Relaxed structures from a DFT study of a free-standing 0.87 nm thick (111) film of TiSi2 (Fddd); with a the shortest axis and c the longest, 14 atomic layers, both faces Si-terminated and cut 0.28 Å above the next Si layer, with 4.4 Cl atoms/nm² adsorbed in an ordered layer on the top face

They can include metastable forms, forms that only their symmetry keeps from distorting, and reference structures, such as a clean host or a free molecule. Many lattices were held, and may come from another functional.

A film (1 Cl, 10 Si and 4 Ti atoms), relaxed in PBEsol:
15
Lattice="4.7607 0 0 1.2005 4.7371 0 0 0 22.7" pbc="T T F"
Si 0.903 1.73 7.518
Si 2.367 4.075 7.83
Si 3.556 1.401 8.729
Ti 4.767 3.629 9.035
Ti 1.223 0.819 9.998
Si 2.436 3.024 10.233
Si 3.631 0.265 11.203
Si 4.773 2.496 11.485
Si 2.395 4.366 12.311
Ti 2.401 1.86 12.806
Ti 4.76 3.744 13.702
Si 4.834 1.169 13.946
Si 2.371 3.559 14.716
Si 2.446 0.875 15.203
Cl 4.806 2.597 16.054

A film (1 Cl, 10 Si and 4 Ti atoms), relaxed in PBEsol:
15
Lattice="4.7607 0 0 1.2005 4.7371 0 0 0 22.7" pbc="T T F"
Si 0.787 1.811 7.481
Si 2.334 4.183 7.786
Si 3.468 1.516 8.717
Ti 4.703 3.736 8.971
Ti 1.144 0.93 9.969
Si 2.351 3.147 10.189
Si 3.536 0.341 11.172
Si 4.678 2.567 11.444
Si 2.267 4.512 12.321
Ti 2.315 1.989 12.756
Ti 4.694 3.862 13.593
Si 4.733 1.346 13.971
Si 2.294 3.622 14.669
Si 2.423 0.903 15.03
Cl 2.471 1.539 17.009

A film (1 Cl, 10 Si and 4 Ti atoms), relaxed in r2SCAN:
15
Lattice="4.7607 0 0 1.2005 4.7371 0 0 0 22.7" pbc="T T F"
Si 0.674 1.76 7.434
Si 2.369 4.211 7.736
Si 3.465 1.527 8.766
Ti 4.716 3.743 8.942
Ti 1.14 0.946 9.954
Si 2.349 3.167 10.154
Si 3.543 0.343 11.174
Si 4.676 2.57 11.436
Si 2.256 4.529 12.315
Ti 2.332 1.999 12.783
Ti 4.687 3.859 13.587
Si 4.759 1.327 13.999
Si 2.289 3.679 14.664
Si 2.413 0.91 15.069
Cl 2.531 1.435 17.063

A film (1 Cl, 10 Si and 4 Ti atoms), relaxed in PBEsol:
15
Lattice="4.7607 0 0 1.2005 4.7371 0 0 0 22.7" pbc="T T F"
Si 0.903 1.796 7.488
Si 2.377 4.134 7.815
Si 3.532 1.498 8.695
Ti 4.773 3.711 9.009
Ti 1.202 0.905 9.957
Si 2.433 3.116 10.226
Si 3.615 0.354 11.17
Si 4.787 2.566 11.474
Si 2.394 4.488 12.331
Ti 2.436 1.962 12.8
Ti 4.689 3.838 13.686
Si 4.826 1.249 13.888
Si 2.255 3.574 14.821
Si 2.186 0.939 15.158
Cl 5.365 3.452 16.28

A film (1 Cl, 10 Si and 4 Ti atoms), relaxed in r2SCAN:
15
Lattice="4.7607 0 0 1.2005 4.7371 0 0 0 22.7" pbc="T T F"
Si 0.638 1.712 7.381
Si 2.308 4.142 7.731
Si 3.432 1.532 8.724
Ti 4.691 3.741 8.912
Ti 1.126 0.935 9.894
Si 2.334 3.165 10.154
Si 3.539 0.35 11.126
Si 4.693 2.564 11.398
Si 2.286 4.554 12.301
Ti 2.351 2.031 12.782
Ti 4.655 3.835 13.546
Si 4.77 1.246 13.967
Si 2.194 3.575 14.927
Si 2.346 0.848 15.004
Cl 1.65 3.353 16.948
